- N on S's site in free-standing monolayer WS2 (2H) under 2% biaxial compression: HSE06 (remark: the carrier is lower when delocalised; such values missed their lab check) (0/1+) defect level above the top of the valence band -0.32 eV, (0/1+) defect level below the bottom of the conduction band 2.87 eV, ε(+1/0) − E_vac -6.35 eV
- Si-terminated C54 TiSi2(010) with one adsorbed O atom per cell, cut with its top layer 0.72 Å above the next (Ti) layer, 163 Å² surface cell, with a the shortest axis and c the longest: PBEsol + Boltzmann transport (remark: the same calculation in r2SCAN missed its lab check on pure metals; the bare face reconstructs in this cell) diffusivity of surface scattering, 1 - p (0 if perfectly specular) 0.607, excess resistivity × film thickness per surface, thick-film limit, mean over current directions 11.77 μΩ cm nm, (ρ − ρ_bulk)·d per surface of a thick film, current parallel to [100] 9.88 μΩ cm nm, (ρ − ρ_bulk)·d per surface of a thick film, current parallel to [001] 13.75 μΩ cm nm, diffuse surface scattering cross section per defect 30.2 Å², increase in ρt over the clean surface, normalized to 1 defect per nm² 5.85 μΩ cm nm
- hydroxylated (001) surface of monoclinic HfO2 with 7.6 bridging OH groups per nm², Hf atom (in Cl3Hf; bonded to 3 Cl, and to 3 O of the surface) of the adsorbed product of the step O-H* + HfCl4 → O-HfCl3* + HCl, coverage 0.95 per nm²: r2SCAN ΔSCF on r2SCAN+rVV10 geometries (remark: its lab check passed, but had no case like this; the product may have lower forms; less sure for a transition metal in a compound) E_B(Hf 4f7/2) − E_B(substrate Hf 4f7/2) 0.55 eV, initial-state component of the Hf 4f7/2 binding energy shift with respect to the substrate line 0.35 eV, final-state term of ΔE_B(Hf 4f7/2) relative to the substrate peak 0.20 eV
- 4H-SiC (space group P63mc), Au on C's site, 4H polytype, hexagonal (h) C site, charge +3, no free-carrier scattering, averaged over directions: HSE06 (partly with r2SCAN force constants) + T-matrix and Boltzmann transport (remark: the same calculation in r2SCAN missed its lab check on dopants that give free carriers; the defect's scattering is probably a little low; from a small supercell, whose images affect the defect strongly) phononic thermal conductivity at room temperature with 1 × 10¹⁷ defects per cubic centimeter 459 W m-1 K-1, κ_lat(300 K) at a defect concentration of 1×10¹⁸ cm⁻³ 430 W m-1 K-1, k_L (300 K, defect conc. 1e19 cm⁻³) 335 W m-1 K-1, phononic thermal conductivity at room temperature with 1 × 10²⁰ defects per cubic centimeter 133 W m-1 K-1
- reaction Mo(CH3C(CH2)(CH3)N)((CH3)3CN)Cl2* → Mo((CH3)3CN)Cl2* + CH3C(CH2)(CH3)N* on Mo(110): rev-vdW-DF2 (remark: this method missed its lab check; the barrier may be far too high, as the path may not begin at the reactant's lowest pose; further bonds break past the saddle) activation energy from the adsorbed reactant 0.68 eV
- bond scission of adsorbed RuCl(CO) that gives RuCl* and CO* on the Al-terminated (100) surface of RuAl: optB88-vdW//rev-vdW-DF2 (remark: the same calculation in rev-vdW-DF2 missed its lab check) activation energy from the adsorbed reactant 1.64 eV
- amorphous indium gallium zinc oxide with an atomic ratio of In:Ga:Zn = 1:1:2, O atom (bonded to 1 In, 1 Ga and 2 Zn at 1.84 to 2.32 Å), defect-free, quenched sample 6: r2SCAN (remark: such values missed their lab check; a learned potential made the glass) C_Q (e²qQ/h) of ¹⁷O 1.93 MHz, electric field gradient asymmetry parameter 0.38
- a 5-atom Ir cluster on Ir(111), lowest form found, unreacted with the surface: PBEsol (remark: the same calculation in r2SCAN+rVV10 missed its lab check) −E_form per atom of the adsorbed cluster, relative to isolated adatoms (positive = stable) 0.95 eV, ΔE per atom relative to bulk metal 1.29 eV, mean adsorption energy per atom relative to free atoms (positive = exothermic) 7.09 eV, energy required to break up into separate 3- and 2-atom clusters on the surface 1.83 eV
- Ru-site Zr in amorphous Ru50Ta50, mean over sites: RPBE on r2SCAN geometries (remark: not checked against measurements; a learned potential made the glass; some hops differ from the host atom's; only 2 sites gave a value; sites were chosen for an easy hop of the host's atom) binding energy to a neighboring Ru vacancy (positive = attractive) 0.38 eV
- [In(C2H3N3)(H2O)5]³⁺(aq), octahedral, singlet, ligand bound by 1 ring N, protonated at ring N; ligand, in any protonation state: 1,2,3-triazole: ωB97M-V/SMD//B3LYP-D4 with no outer waters intrinsic atomic orbital (IAO) charge of the In atom 1.71 e, intrinsic atomic orbital charge on the 1,2,3-triazole ligand 0.32 e, ⟨q_IAO⟩ of the H₂O ligands 0.19 e, net atomic charge of the most positive H from IAO population analysis 0.450 e
- 8-formula-unit SrTiO3 perovskite supercell with 1 Al substituted for Ti and 1 F for O, lowest arrangement found, stress-free, space group P1, pseudocubic axes a ≤ b ≤ c, single domain at 0 K and fixed strain: LDA (remark: the same calculation in r2SCAN+rVV10 missed its lab check; the cell is polar, so this may be a frozen ferroelectric's response; omits the quantum motion that keeps real SrTiO3 non-polar) average static permittivity ⟨ε_s⟩ 152, static dielectric constant along a 149, static dielectric constant along b 144, static dielectric constant along c 164
- HF-induced Si-Si cleavage of the SiGe model cluster Si(GeH3)2(OH)-SiH3 in water, 3 further explicit waters, etchant at 1 mol/L, associative path: r2SCAN-D4/SMD//B3LYP-D4 (remark: this method missed its lab check; the change with temperature is unreliable) per-bond log10 TST rate (rate in s⁻¹) for 1 M etchant at T = 80 °C -3.0
- thermal ALD of Ru on Ru(0001) from RuH2(PF3)4, then O3, then H2, doses: 10 Pa for 2 s then 100 Pa for 10 s then 100 Pa for 10 s, with 5 s purges: a mean-field microkinetic model on optB88-vdW//rev-vdW-DF2 (worse than guessing on published processes) (remark: this model missed its lab check; unlimited, CVD-like growth from an endless supply of gas) net areal density of Ru atoms added per cycle at 200 °C 0.22 atoms/nm², net areal density of Ru atoms added per cycle at 300 °C 0.46 atoms/nm²
- hydroxylated monoclinic ZrO2 (-111) surface with a bridging OH density of 4.5 nm⁻², reaction O-H* + Ru(EtCp)2 → O-Ru(EtCp)* + EtCpH (Ru(EtCp)2 = bis(ethylcyclopentadienyl)ruthenium) at a full inhibitor layer of butanal (bound by butanal + H* → C4H9O*; 3.0 per nm²), 1.33 nm² cell: optB88-vdW//r2SCAN+rVV10 (remark: not checked against measurements; from a constrained structure, not a true saddle) transition-state energy relative to the separated reactants 2.78 eV, activation barrier relative to the adsorbed state 3.66 eV, ΔE_TS = E_TS(with inhibitor) − E_TS(without inhibitor), best site on each surface 2.24 eV
- parallel-plate capacitor of wurtzite-type Al0.67Sc0.33N(0001) with both Al(111) plates grounded, 16 cation planes thick, ordered alloy with zigzag chains of the rarer cation, fcc Al strained to fit the film, abrupt single-domain model: HSE06 band edges on the r2SCAN+rVV10 line-up (remark: this method missed its lab check; an electrode reconstructed) electron barrier Φ_e at the interface with negative bound polarization charge 1.25 eV, φ_Bn at the interface where P points from the film into the electrode 1.45 eV, Schottky barrier for holes Φ_Bp (P away from the contact) 2.98 eV, hole barrier height for polarization directed toward the interface 2.77 eV
- α-cristobalite SiO2(101) with 4.9 F per nm², etch step (*O)3SiF + Cl(g) → (*O)2SiClF + *O• (Cl• breaking the Si-O back bond, from the Si side), 1.63 nm² cell: r2SCAN+rVV10 final-state length of the newly formed Si–Cl bond 2.02 Å
- gamma-indium monoselenide, point defect Zn_i: HSE06 nearest-neighbour Zn–Se distance, charge state +2 2.39 Å, nearest-neighbour Zn–Se distance, charge state +1 2.68 Å, nearest-neighbour Zn–Se distance, charge state 0 2.63 Å
- adsorption structure of XeF2 on bare, non-hydroxylated α-Al2O3(0001), coverage 0.73 per nm², intact: RPBE-D3//r2SCAN+rVV10 (remark: not checked against measurements; at best metastable, as a reacted form is lower in r2SCAN+rVV10) adsorption energy E_ads (negative = exothermic) -1.27 eV
- orthorhombic ScOsB2 (space group Pnma), r2SCAN structure, axes b < a < c: HSE06 + Boltzmann transport with a constant mean free path (remark: not checked against measurements) [ρ(B) − ρ(0)]/ρ(0) (orbital, B ⊥ J, mean of three axes, Bλ = 100 T nm) 1.4 %, [ρ(B) − ρ(0)]/ρ(0) (orbital, B ⊥ J, mean of three axes, Bλ = 1000 T nm) 46 %, longitudinal Lorentz-force magnetoresistance Δρ/ρ_0 (three-axis mean, B × mean free path = 100 T nm) 0.98 %, longitudinal Lorentz-force magnetoresistance Δρ/ρ_0 (three-axis mean, B × mean free path = 1000 T nm) 19 %
- zinc telluride (ZnTe), point defect P_Te: DD-RSH-CAM + a hydrogenic model with r2SCAN's band mass (remark: spin-orbit coupling matters here, and is left out; this method missed its lab check) (1−/0) defect level above the top of the valence band 0.07 eV, (1−/0) defect level below the bottom of the conduction band 2.73 eV; vs measured: ZnTe (F-43m): defect level above the valence band = 63.5 meV (for P, acceptor)
- reactant complex of the gas-phase abstraction Ru(dmpd)2 + CH3 → Ru(CH3C(CH2)CHC(CH2)CH2)(dmpd) + CH4, doublet; dmpd: 2,4-dimethylpentadienyl: ωB97X-D3(BJ) scissile C–H bond distance 1.10 Å, C-H Mayer bond order (bond broken by the reaction) 0.95, C–H separation for the bond created by the reaction 4.44 Å, C-H MBO (bond formed on reaction) 0.00
- fourth transition state in the aqueous cleavage of the Si-O bond of SiF3-OSi(OSiH3)3 (a cluster model of SiO2) by F⁻, 3 further explicit waters, etchant at 1 mol/L, associative path; at this point: Si-O breaks: B3LYP-D4/C-PCM Si–O_LG distance (LG: leaving group) 2.831 Å, imaginary frequency (absolute value) 52 1/cm
- rhombohedral PZT 50/50 (Pb2ZrTiO6) (space group R3m), point defect Y_Zr: r2SCAN (remark: this charge state isn't settled) nearest-neighbour Y–O distance, charge state +1 2.11 Å, yttrium displacement from the lattice site in the +1 charge state 0.29 Å, nearest-neighbour Y–O distance, charge state -1 2.13 Å, yttrium displacement from the lattice site in the -1 charge state 0.16 Å
- monoclinic Hf0.5Zr0.5O2, space group P21/c, with Ce substituted on 6.25% of the cation sublattice, clamped to the polar phase's (001) plane at -1% biaxial strain, in its own lowest orientation, one quasi-random Hf15Zr15Ce2O64 cell: PBEsol (remark: not checked against measurements) minimum pseudocubic lattice parameter 5.011 Å, intermediate pseudocubic lattice parameter 5.208 Å, max(a_pc, b_pc, c_pc) 5.341 Å
- Σ29 (423)[11-2] symmetric tilt grain boundary in CsCl-type NiAl: r2SCAN r_max of interstitial sites (site centre to nearest nucleus) 1.96 Å
- Ti(OiPr)4 adsorbed on amorphous Si3N4 with 4.3 NH2 and 4.3 NH per nm², coverage 0.43 per nm², intact: HSE06-D3//r2SCAN+rVV10 (remark: not checked against measurements; partly dissociated, with a bond stretched by over 18%; one small patch, and a learned potential made the glass; the surface is metastable, as it has a lower form; a bond of the surface opens) adsorption energy E_ads (negative = exothermic) -1.80 eV
- [CeF4(OH)(H2O)]²⁻(aq), octahedral, doublet: B3LYP-D4/C-PCM with no outer waters d(O–H) of the most positively charged hydrogen 0.970 Å, zero-point energy 97.7 kJ/mol, coordination number of cerium 6
- gas-phase reaction YCp2(SMe) → YCp2 + SMe: a collision-limit estimate on CCSD(T)//PBE0-D3(BJ) (remark: not checked against measurements; the program warned about an electronic state) upper bound on log10(k∞/s⁻¹) at 200 °C -23.9, upper bound on log10(k∞/s⁻¹) at 300 °C -16.4, upper bound on log10(k∞/s⁻¹) at 400 °C -11.2
- WF4 adsorbed on W(110): rev-vdW-DF2 shortest bond from adsorbate W to surface W 2.54 Å, d_min(F–W), adsorbate F to surface W 2.14 Å, longest W–F bond in the adsorbed species 2.01 Å
- Al(100) surface carrying 12.6 adsorbed hydrogen atoms per nm², with no termination before adsorption, removal of one surface atom as AlH3(g), 1.27 nm² cell: rev-vdW-DF2//r2SCAN+rVV10 (remark: not checked against measurements; an upper bound) removal energy at the easiest site found, with any ligands taken from the surface 1.62 eV
- MoO2Cl2 on (2×1) Si0.5Ge0.5(100) with the dimer dangling bonds saturated by hydrogen, one H per dimer atom, coverage 0.82 per nm², intact: RPA@PBEsol//r2SCAN+rVV10 (remark: not checked against measurements; one random arrangement of the alloy; at best metastable, as a reacted form is lower in r2SCAN+rVV10) adsorption energy E_ads (negative = exothermic) -0.37 eV
- aqueous cleavage of the Si-H bond of Si(SiH3)3-H (a cluster model of silicon) by acid hydrolysis with H3O⁺, 3 further explicit waters, etchant at 1 mol/L, direct path with no adduct: PBE0-D3(BJ)/SMD//B3LYP-D4 (remark: this method missed its lab check; probably too high, as the hydronium must stay beside the bond) ΔG_RC relative to isolated reactants (T = 25 °C) 31.9 kJ/mol, free energy barrier measured from the isolated reactants at 25 °C for forming Si–O and breaking Si–H with 3 H transfers 130.6 kJ/mol, free energy of the product complex with respect to the isolated reactants at 25 °C 10.7 kJ/mol